| crystal | symmetry | theory | result |
|---|---|---|---|
| C24H44Cu2O10 | P-1, #2 | r2SCAN+rVV10 | elastic stiffness C11 22.7 GPa; elastic stiffness C12 7.1 GPa; elastic stiffness C13 6.2 GPa; elastic stiffness C22 15.4 GPa; elastic stiffness C23 4.0 GPa; elastic stiffness C33 11.0 GPa |
| CsGd2Ag3Te5 | Cmcm, #63 | r2SCAN+rVV10 | elastic stiffness C11 71.9 GPa; elastic stiffness C12 33.8 GPa; elastic stiffness C13 16.8 GPa; elastic stiffness C22 55.5 GPa; elastic stiffness C23 20.8 GPa; elastic stiffness C33 71.4 GPa |
| CoNi7 | P-6m2, #187 | r2SCAN meta-GGA | elastic stiffness C11 353 GPa; elastic stiffness C12 173 GPa; elastic stiffness C13 139 GPa; elastic stiffness C33 364 GPa; elastic stiffness C44 58.6 GPa |
| triclinic bikitaite (Li2Al2Si4O11(OH)2·H2O) | - | r2SCAN meta-GGA | elastic stiffness C24 -3.1 GPa; elastic stiffness C25 13.4 GPa; elastic stiffness C26 -6.5 GPa; elastic stiffness C34 5.1 GPa; elastic stiffness C35 8.1 GPa; elastic stiffness C36 -4.1 GPa |
| Sc5Ni | C2/m | r2SCAN meta-GGA | elastic stiffness C44 38.6 GPa; elastic stiffness C55 31.6 GPa; elastic stiffness C66 36.4 GPa; elastic stiffness C15 -3.3 GPa; elastic stiffness C25 -7.7 GPa; elastic stiffness C35 9.3 GPa |
| K2CaV2O7 | P-1, #2 | r2SCAN meta-GGA | elastic stiffness C44 21.8 GPa; elastic stiffness C55 28.0 GPa; elastic stiffness C66 19.6 GPa; elastic stiffness C14 -1.6 GPa; elastic stiffness C15 -4.7 GPa; elastic stiffness C16 -9.5 GPa |
| Ba4NiSbO8 | Cmmm, #65 | r2SCAN+U | elastic stiffness C44 39.7 GPa; elastic stiffness C55 11.6 GPa; elastic stiffness C66 38.9 GPa |
| NbSbO4 | P-1, #2 | r2SCAN meta-GGA | elastic stiffness C24 -16.0 GPa; elastic stiffness C25 -1.4 GPa; elastic stiffness C26 0.7 GPa; elastic stiffness C34 -1.3 GPa; elastic stiffness C35 -1.6 GPa; elastic stiffness C36 -4.6 GPa |
| ZnMn2O4 | I41/amd | r2SCAN+U | elastic stiffness C11 307 GPa; elastic stiffness C12 91.9 GPa; elastic stiffness C13 113 GPa; elastic stiffness C33 192 GPa; elastic stiffness C44 67.4 GPa; elastic stiffness C66 39.5 GPa |
| orthorhombic Ga2Se3 | Imm2, #44 | r2SCAN+rVV10 | elastic stiffness C44 30.1 GPa; elastic stiffness C55 29.5 GPa; elastic stiffness C66 11.1 GPa |
| BiFeSbO6 | P-3, #147 | r2SCAN+U | elastic stiffness C15 18.7 GPa |
| MgZnSi2P4 | I-4, #82 | r2SCAN meta-GGA | elastic stiffness C11 132 GPa; elastic stiffness C12 59.3 GPa; elastic stiffness C13 67.3 GPa; elastic stiffness C33 120 GPa; elastic stiffness C44 63.1 GPa; elastic stiffness C66 57.3 GPa |